DFT results

PBEsol on HSE06 geometries predicts that the Mn_{Ga}-H_{i} complex in wurtzite gallium mononitride (charge 0, spin 5/2, about C3v symmetry, nucleus: Ga with 4 N at 1.90 to 1.96 Å, 3.28 Å from the atom with the most spin, mean of 6 alike) (remark: the isotropic part lacks core polarization) has an isotropic ⁶⁹Ga hyperfine coupling a of 19.5 MHz and an axial ⁶⁹Ga hyperfine coupling b (A∥ = a + 2b) of 0.94 MHz. HSE06 gives the Ca_{Ga}-Zn_{Ga} complex in β-gallium sesquioxide (charge -1, spin 1/2, on the Ga site with 4 O at a mean 1.84 Å and the Ga site with 6 O at a mean 2.00 Å, about C1 symmetry, nucleus: Ga with 4 O at 1.81 to 1.86 Å, 1.86 Å from the atom with the most spin) (remark: the isotropic part lacks core polarization) an isotropic ⁶⁹Ga hyperfine coupling a of -78.0 MHz and an axial ⁶⁹Ga hyperfine coupling b (A∥ = a + 2b) of -1.07 MHz.